First-principles data

Br2GaI [P-1], at a pressure of 8 GPa by DD-r2SCANH -> calculated E_g^dir 4.090 eV
Lu2O2Te [P-3m1], +1% (10-10) biaxial strain, out-of-plane dimension fixed by r2SCAN -> frequency of the lowest Γ-point optical mode (negative values denote imaginary frequencies) 96.03 1/cm
Br4K3Tl [Pm-3m] by PET-OMAD-S (machine-learned potential) -> transverse acoustic velocity v_T in polycrystalline form 1.430 km/s, Debye temperature (elastic) 145.3 K
SrNiGaGe2 [I4mm] by BEEF-vdW -> atomic volume 20.0 Å3/atom
hexagonal BaBr2 [P-62m], +3% uniaxial strain along [1-100] by G0W0+BSE -> refractive index at 589 nm including excitonic effects 1.961; vs measured: unstrained BaBr2 (Pnma): refractive index = 1.793 (at 589 nm)
AlB2N3 [I-4m2] by HSE06 -> calculated E_g^dir 5.013 eV
AgBaS2SeY [Cmcm] by r2SCAN+rVV10+SOC -> ΔE_f -1.91 eV atom⁻¹
Li2Na2STe [P4mm] by r2SCAN -> atomic volume 22.8 Å3/atom